r2SCAN predicts that SrLuAlO4 (I4mm) has a formation energy of -3.40 eV per atom.

r2SCAN predicts that TlSbSe2 (R3m, no. 160) has a formation energy of -0.38 eV per atom.

r²SCANh predicts that silver aluminum sulfide (AgAl3S5) (Cm, no. 8) has a formation energy of -1.07 eV per atom.

r2SCAN predicts that Na2SnGe2O7 (C2/c) has a formation energy of -1.91 eV per atom.

r2SCAN predicts that lead tantalum sulfide (PbTa2S3) (P-6m2, no. 187) has a formation energy of -1.00 eV per atom.

r2SCAN gives Y3C2Cl (P-3m1) a formation energy of -1.09 eV per atom.

r2SCAN predicts that rubidium potassium calcium bromide (RbKCaBr4) (Imma, no. 74) has a formation energy of -2.10 eV per atom.

r2SCAN gives niobium molybdenum nitride (NbMoN2) (P63/mmc, no. 194) a formation energy of -0.89 eV per atom.

r2SCAN predicts that Ba3Ga4Ge2H4 (P3m1, no. 156) has a formation energy of -0.58 eV per atom.

r²SCAN+rVV10 gives thallium vanadium oxide (Tl2VO3) (I4mm, no. 107) a formation energy of -1.68 eV per atom.

r2SCAN predicts that the Sm-Fe-Al compound SmFeAl (Amm2, no. 38) has a formation energy of -0.25 eV per atom.

r²SCAN+U+rVV10 gives TlFeCl3F (Amm2, no. 38) a formation energy of -1.42 eV per atom.

PBE predicts that lanthanum iridium sulfide (LaIrS3) (Pnma, no. 62) has a formation energy of -1.28 eV per atom.

r²SCAN+U gives rubidium vanadium oxide (RbV3O6) (P21/m, no. 11) a formation energy of -2.42 eV per atom.

HSEsol predicts that sodium magnesium antimonide (NaMgSb) (P4/nmm, no. 129) has a formation energy of -0.62 eV per atom.

r²SCANh gives PbCuO2Br (P21/m, no. 11) a formation energy of -0.78 eV per atom.